Task: estimate the r2SCAN meta-GGA result for a random alloy of Lu1.5Bi0.5Ru2O7 (space group Fd-3m).
Answer: energy of mixing 1.7 meV atom⁻¹, symmetric Margules parameter W 0.049 eV per shared site, total spin moment per atom 0.00 μB/atom, ρ 8.72 g cm⁻³ and (V − V_Vegard)/V_Vegard 0.1 %

Task: estimate the r2SCAN meta-GGA result for ScZr5N6(001) surface (space group C2/m) (outermost layer half a plane of ScZr2, subsurface 3 N).
Answer: surface relaxation Δz of the outer Sc atoms (relative to the slab center, outward positive) -0.20 Å and surface relaxation Δz of the outer Zr atoms (relative to the slab center, outward positive) -0.27 Å

Task: estimate the r2SCAN meta-GGA result for La6Mg23C(111) surface (space group Fm-3m) (outermost layer 3 Mg, subsurface Mg).
Answer: work function 3.66 eV

Task: estimate the r2SCAN meta-GGA result for Nb3P(001) surface (space group P4_2/n) (outermost layer Nb (out of NbP), subsurface P (out of NbP) and 2 Nb).
Answer: work function 4.11 eV

Q: What does r2SCAN meta-GGA give for a random alloy of Ba0.492Ca0.508O (space group Fm-3m)?
A: The average volume per atom is 17.5 Å^3/atom.

Task: estimate the HSE06 hybrid DFT result for ordered Mg0.25Cd0.75Te(100) surface (space group Amm2) (outermost layer Cd2Te2, subsurface MgCdTe2, from the bulk band edges).
Answer: electron affinity 4.01 eV

Task: estimate the HSE06 hybrid DFT result for a (100) slab of zinc orthoborate (Zn3(BO3)2) (space group P-1) (outermost layer half a plane of Zn2O4, subsurface Zn, from the bulk band edges).
Answer: electron affinity 3.44 eV

Q: What does HSE06 hybrid DFT give for In vacancy migration in bixbyite indium oxide (3- charge state) (remark: not checked against measurements)?
A: The activation energy for one nearest-neighbor hop (3.36 Å) is 2.23 eV.

Task: estimate the r2SCAN meta-GGA result for the (101) surface of ErZrSb (space group I4/mmm) (ending in half a plane of Zr over Er).
Answer: work function 3.12 eV

Q: What does r2SCAN meta-GGA give for a randomly mixed alloy of Mo0.375W0.625O3 (space group P2_1/c)?
A: The formation energy per atom is -2.22 eV atom⁻¹.

Q: What does HSE06 hybrid DFT give for a (001) slab of molybdenyl nitrate (MoO2(NO3)2) (space group P2_1/c) (outermost layer O, subsurface N, from the bulk band edges)?
A: The electron affinity is 5.12 eV.

Task: estimate the HSE06 hybrid DFT result for the complex formed by a N dopant on an O site and a Ti dopant on a Hf site (N_O–Ti_Hf) in hafnium silicate (HfSiO4) (space group I4_1/amd).
Answer: binding energy Eb for (N_O–Ti_Hf)³⁻ formed from N_O⁻ + Ti_Hf²⁻ (positive = bound) -1.11 eV

Task: estimate the r2SCAN meta-GGA result for NaAg3O2(011) surface (space group Ibam) (outermost layer half a plane of Na, subsurface O, from the bulk band edges).
Answer: electron affinity 3.05 eV

Q: What does r2SCAN meta-GGA give for La14MgIn(001) surface (space group P4/mmm) (outermost layer La2MgIn, subsurface 4 La and, on the other side, outermost layer 4 La, subsurface 4 La and 4 La)?
A: The surface energy γ̄ (mean of top and bottom surfaces) is 0.71 J m-2 and the mean direction-averaged surface stress (tensile positive) is 0.5 N/m.

Q: What does PBE0 give for C on O's site next to Zr on Al's site in α-Al2O3 (space group R-3c) (remark: C_O–Zr_Al(-2) is lower with its parts further apart; C_O–Zr_Al(-2) has rearranged away from the named sites; the host may rearrange around C_O–Zr_Al(-2))?
A: The binding energy Eb for (C_O–Zr_Al)²⁻ formed from C_O²⁻ + Zr_Al⁰ (positive = bound) is 0.77 eV.

Q: What does r2SCAN meta-GGA give for the (112) surface of Fe2CoAl (space group Immm) (ending in Fe2CoAl over Fe2CoAl)?
A: The work function is 4.74 eV.

Q: What does r2SCAN+rVV10 give for a randomly mixed alloy of In5.25Ga1.75Te10 (space group R32)?
A: The average volume per atom is 35.1 Å^3/atom.

Q: What does r2SCAN with HSE06 band edges give for an Al dopant on a Be site (Al_Be) in ZnBe2Se3 (space group Cc) (4a site (0.0, 0.25, 0.5), most favorable growth conditions for the defect) (remark: further charges may be stable)?
A: The defect formation energy at the valence band maximum (q = +1) is -1.47 eV, the defect formation energy at the valence band maximum (q = -1) is 4.71 eV, the defect formation energy at the valence band maximum (q = -2) is 8.81 eV and the defect formation energy at the valence band maximum (q = -3) is 12.43 eV.

Task: estimate the r2SCAN meta-GGA result for the (001) surface of B19 TiAu (space group Pmma) (ending in Au over Ti).
Answer: work function 4.38 eV

Task: estimate the r2SCAN+rVV10 with HSE06 band edges result for an Er-on-Sn substitution in berndtite (SnS2) (space group P-3m1, #164) (remark: 4f levels left out).
Answer: E(-/+) - E_VBM 0.69 eV and E_CBM - E(-/+) 1.63 eV

Q: What does r2SCAN+rVV10 with HSE06 band edges give for a Hg interstitial (Hg_i) in Rb2Hg3S4 (space group Ibam) (remark: further charges may be stable)?
A: The E(0/2+) - E_VBM is 1.55 eV and the E_CBM - E(0/2+) is 1.17 eV.

Task: estimate the r2SCAN+rVV10 result for the neutral Sb vacancy (Vac_Sb) in VSbS4 (space group C2/m) (Sb-rich).
Answer: unrelaxed E_form 4.81 eV and total magnetic moment change ΔM 1 Bohr magnetons

Q: What does r2SCAN+rVV10 give for Bi(HSeO3)(SeO3) (space group Cc)?
A: The geometric thickness of one layer (without vdW radii) is 6.07 Å, the centre-to-centre layer separation in the crystal is 7.52 Å and the distance of closest approach between atoms of different layers is 1.71 Å.

Q: What does r2SCAN+rVV10 give for C14H8AgN5(13-1) surface (space group C2/c) (outermost layer NH, subsurface H, H, NH and 2 H)?
A: The tensile surface stress τ averaged over in-plane directions is 0.2 N/m.